DFT results

At the DFT (r2SCAN) level, intermetallic Sr2Cu(010) (C2/m, #12) (4.3 Å thick film) (remark: doubtful) shows an electronic DOS in a window of about ±0.2 eV centered on the Fermi energy of 0.736 states/eV per atom.

According to DFT (r2SCAN), intermetallic RuNi2Cu2Al5(110) (P4/mmm, #123) (4.2 Å thick film) has an electronic DOS in a window of about ±0.2 eV centered on the Fermi energy of 0.571 states/eV per atom.

According to hybrid DFT (HSE06), the (001) surface of Sc8Ta (I4/mmm) (6.7 Å film) has an electronic DOS in a window of about ±0.2 eV centered on the Fermi energy of 1.202 states/eV per atom.

According to vdW-DF3-opt1, intermetallic MoCuAl4(101) (P4/mmm, #123) (6.7 Å thick film) (remark: doubtful: the cells may differ in a second way, such as a distortion that only some of them made, so their differences needn't come from the stated change) has an electronic DOS in a window of about ±0.2 eV centered on the Fermi energy of 0.534 states/eV per atom.

At the r2SCAN+SOC level, the (10-10) face of scandium titanium tin nitride ScTiSnN (P63mc, #186) (13.7 Å thick film) shows an electronic DOS in a window of about ±0.2 eV centered on the Fermi energy of 0.572 states/eV per atom.

According to r2SCAN+rVV10, the vanadium gold sulfide V2AuS4 (Imm2, #44) has an electronic DOS in a window of about ±0.2 eV centered on the Fermi energy of 0.685 states/eV per atom.

At the hybrid DFT (HSE06) level, intermetallic La2Ni2Ag(101) (P4/mbm, #127) (10.1 Å thick film) shows an electronic DOS in a window of about ±0.2 eV centered on the Fermi energy of 0.568 states/eV per atom.

At the MS0 level, intermetallic IrRh(010) (Pmmn, #59) (11.4 Å thick film) shows an electronic DOS in a window of about ±0.2 eV centered on the Fermi energy of 1.107 states/eV per atom.

At the DFT (r2SCAN) level, the (010) face of lanthanum silver silicide La2AgSi (P21/m, #11) (8.8 Å thick film) shows an electronic DOS in a window of about ±0.2 eV centered on the Fermi energy of 0.946 states/eV per atom.

According to DFT-PBEsol, intermetallic PtAg3 (R-3m, #166) has an electronic DOS in a window of about ±0.2 eV centered on the Fermi energy of 0.331 states/eV per atom, an average Fermi velocity of 9.719 10⁵ m/s, a G_VRH of 49.90 GPa, a Hill-averaged Young's modulus of 135.3 GPa, a C11 of 262.4 GPa and a C12 of 121.8 GPa.

At the r2SCAN+rVV10 level, intermetallic CaRuSn(100) (P4/nmm, #129) (11.3 Å thick film) shows an electronic DOS in a window of about ±0.2 eV centered on the Fermi energy of 0.546 states/eV per atom.

At the DFT (r2SCAN) level, a (0001) film of Mn3Fe (about 12 Å thick ({0001} on the underlying hexagonal axes), with Sn for the outermost Fe) shows an electronic DOS in a window of about ±0.2 eV centered on the Fermi energy of 1.058 states/eV per atom.